DFT results

Compound	Symmetry	Case	Method	Vibrational energy ħω of Ar in the fixed host (lowest of three modes) [meV]	Vibrational energy ħω of Ar in the fixed host (middle of three modes) [meV]	Vibrational energy ħω of Ar in the fixed host (highest of three modes) [meV]
titanium disilicide	Fddd	interstitial argon diffusion, resting Ar substituting for Si, which is expelled, axes ordered a shortest to c longest, highest-energy transition state for diffusion in (010), Ar with 4 Ti and 6 Si nearest neighbours, displaced host Si	DFT-r2SCAN	26	27	35